{"compound": "orthorhombic Al3Pd5", "space_group": "Pbam", "method": "r2SCAN meta-GGA", "bulk elastic modulus [GPa]": 175}
{"compound": "triclinic AgCd3(H2PO3)8·4H2O", "space_group": "P1", "method": "r²SCAN+rVV10", "bulk elastic modulus [GPa]": 38}